crystal  space group  functional  spin polarization near the Fermi level [%]  largest atomic spin magnetic moment [μ_B]
Co-Cu-Ni compound Co$_{6}$CuNi$_{5}$  #71  DFT-PBEsol  -70.22  1.662